Simulation summary

An ordered monolayer of the phosphonic acid C2H7O3P (R-PO(OH)2 → RPO3H* + H*, R = ethyl, H* on a surface anion) on bare anatase TiO2(101) (2.58 molecules per nm², 1 per cell) was studied in r2SCAN+rVV10 on rev-vdW-DF2 geometries (remark: this kind of calculation missed its lab check; such changes were mostly too negative), where its work function change upon coating (vacuum level shift, no band bending) equals -1.59 eV.
The reaction [C5H9O2]* + MoO2Cl2 → Cl* + [C5H9O2]MoO2Cl* at a full inhibitor layer of pivalic acid (bound by tBuCOOH → C5H9O2* + ½ H2; 3.9 per nm²) on bare TiN(100) (1.78 nm² cell, gas at 10 Pa) was studied in transition-state theory on rev-vdW-DF2//r2SCAN+rVV10 (remark: not checked against measurements; from a constrained structure, not a true saddle; its electronic state is in doubt; the adsorbed precursor is ionized, so this holds only at about one per cell; the final products' energy is unknown; the reference layer relaxed to a lower form; with estimated vibrations), where its log10 of the net rate per site in s⁻¹ at 250 °C, ignoring competing reactions equals -33.1, its log10 of the net rate per site in s⁻¹ at 400 °C, ignoring competing reactions equals -26.1 and its log10 of the net rate per site in s⁻¹ at 550 °C, ignoring competing reactions equals -21.7.
Within ωB97X-D3(BJ), the transition state of the gas-phase ligand exchange Cu(iPr-amd) + Al(CH3)3 → Cu(CH3) + Al(iPr-amd)(CH3)2 (singlet path, step 2 of 2; iPr-amd: N,N'-diisopropylacetamidinate) is found to have an imag. freq. (abs. value) of 112 cm⁻¹, a bond length d_Cu–Al of the additional bond between the two reacting species of 2.29 Å, a Mayer bond order (MBO) of the additional Cu–Al bond linking the reactants of 0.30, a bond length d_Cu–C of the additional bond between the two reacting species of 2.16 Å, a Mayer bond order (MBO) of the additional Cu–C bond linking the reactants of 0.39 and an overall charge on the first reactant's atoms by Hirshfeld (stockholder) partitioning of 0.29 e.
Within LAK on r2SCAN geometries, an In atom (neighbours O at 2.08, 2.08, 2.10 and 2.11 Å; nearest metal Zn at 3.23 Å; 4.71 Å from the defect) at an O vacancy (charge +1; the missing O was bonded to 1 In, 1 Ga and 1 Zn; nearest metals Ga at 1.7 Å, Zn at 1.9 Å, In at 2.1 Å, Zn at 3.3 Å and In at 3.4 Å) in In-Ga-Zn oxide (amorphous, 2:1:2 metal atomic ratio) (remark: not checked against measurements; a learned potential made the glass; the isotropic part lacks core polarization; this form is never the stable one in HSE06) is found to have a ¹¹⁵In isotropic hyperfine coupling constant of 105 MHz, a ¹¹⁵In A-tensor principal value (smallest by absolute value) of 102 MHz, a ¹¹⁵In HFCC (intermediate-magnitude principal component) of 102 MHz and a ¹¹⁵In HFCC (largest-magnitude principal component) of 112 MHz.